Calculated properties

Crystal & System & Functional & Remark & Result \\
\hline
bare Si0.5Ge0.5(100), with buckled dimers (p(2×2)) & C atom (in C2H6N; bonded to 3 H and N; one of 2 alike) of reacted HfCp(NMe2)3 (split into C9H17HfN2 (on Ge) and C2H6N (on Si)), coverage 0.82 per nm² & r²SCAN ΔSCF on r²SCAN+rVV10 geometries & not checked against measurements; one random arrangement of the alloy; other products may be lower & BE(C 1s) − BE(C 1s of C bound to 3 H and one N in gas-phase HfCp(NMe2)3) -0.49 eV; initial-state component of the C 1s chemical shift with respect to C with one N and 3 H neighbours in cyclopentadienyl tris(dimethylamino)hafnium vapour 1.06 eV; C 1s final-state shift with respect to C bonded to 3 H and N in the free HfCp(NMe2)3 molecule -1.55 eV \\
amorphous SiO$_{2}$ bearing 4.1 fluorine atoms per square nanometer & C atom (bonded to 3 H and N; C-N 1.49 Å) of intact adsorbed Hf(NEtMe)4, adsorbed at a surface density of 0.69 × 10¹⁴ per cm² & r²SCAN ΔSCF on r²SCAN+rVV10 geometries & not checked against measurements; one small patch, and a learned potential made the glass; the surface is metastable, as it has a lower form & core-level C 1s binding-energy shift relative to C bonded to 3 H and N in gaseous Hf(NEtMe)4, a mean over 4 such atoms 0.75 eV; ΔBE_initial(C 1s) vs. C bonded to 3 H and N in gas-phase Hf(NEtMe)4, 4-atom mean 1.43 eV; ΔBE_final(C 1s) vs. gas-phase TEMAHf, C with 3 H and N neighbours, mean over 4 such atoms -0.68 eV \\
CH$_{3}$N(CH)CH$_{3}$ adsorbate on Al/Cu-terminated θ-phase CuAl$_{2}$(101) & - & rev-vdW-DF2 & - & shortest C-Al distance (adsorbate C, surface Al) 1.97 Å; shortest C-Cu distance (adsorbate C, surface Cu) 1.99 Å; shortest N-Al distance (adsorbate N, surface Al) 2.07 Å; maximum C-N bond length within the adsorbate 1.50 Å \\
clean Mo(110) & band of the antisymmetric deformation of CH3 bonded to In and Mo (the lower in wavenumber of 2 such; one mode per cell) at the reacting site after the step InMe3 → InMe2* + Me*, cell area 1.1 nm² & r²SCAN+rVV10 & such values missed their lab check in r2SCAN+rVV10; the product may have lower forms & harmonic normal-mode frequency 1290 1/cm; harmonic vibrational frequency upon H-to-D isotopic substitution 933 1/cm \\
interstitial H in amorphous In-Hf-Zn-O with an In:Hf:Zn atomic ratio of 3:1:2 & simulation cell of 145 atoms, sample ID 4, Fermi level at the conduction band bottom, energies vs. ½H$_{2}$ & HSE06 & a learned potential made the glass; not checked against measurements & E$_{f}$ at the most stable site (q = +1) -0.78 eV; defect formation energy at the lowest-energy site (q = -1, only the hydride counted for q = -1) 0.24 eV \\
product complex for the gas-phase ligand-exchange reaction Nb(CH$_{3}$)$_{2}$F$_{3}$ + Al(CH$_{3}$)$_{3}$ → Nb(CH$_{3}$)$_{3}$F$_{2}$ + Al(CH$_{3}$)$_{2}$F & S = 0 & PW6B95-D3(BJ)//ωB97X-D3(BJ) & not checked against measurements & relative enthalpy at 298 K (vs. separated reactants) -133.2 kJ mol⁻¹ \\
a rearranged form of fluorinated wurtzite ZnO(10-10), with F, after replacing 1.5 O per nm² by 2 F each & 1.34 nm² cell & RPBE//r²SCAN+rVV10 & a rebuilt layer, which a real surface needn't reach & vacuum-level shift ΔE$_{vac}$ from the unmodified surface, with the slab-interior potential as reference 0.18 eV \\
ligand redistribution GeCl$_{2}$(CH$_{3}$)$_{2}$(g) + Al(CH$_{3}$)$_{3}$(g) → GeCl(CH$_{3}$)$_{3}$(g) + Al(CH$_{3}$)$_{2}$Cl(g) & - & transition-state theory with Eckart tunneling on ωB97M-V//ωB97X-D3(BJ) & not checked against measurements & decadic logarithm of the reaction rate constant in cm³ per molecule per second at 100 °C in the high-pressure limit -24.5; decadic logarithm of the reaction rate constant in cm³ per molecule per second at 200 °C in the high-pressure limit -22.6; decadic logarithm of the reaction rate constant in cm³ per molecule per second at 300 °C in the high-pressure limit -21.3; decadic logarithm of the reaction rate constant in cm³ per molecule per second at 400 °C in the high-pressure limit -20.4 \\